Computed values

We ran HSE06 on tetragonal NbZr<sub>5</sub>N<sub>6</sub> (niobium zirconium nitride) (space group P4/mmm, no. 123) and found that its atomic volume is 11.6 Å³ per atom.